Simulation summary

Compound; Symmetry; Functional; Remark; Highest optical phonon frequency at Γ [cm-1]
Ti₂Ag₃; C2/m, #12; EAM (force field); without LO-TO splitting; 241